DFT results

Q: What does r2SCAN meta-GGA give for monoclinic Al₄AsN₂P (Cm)?
A: The density of states within about 0.4 eV of the Fermi level is 0.078 states/eV per atom.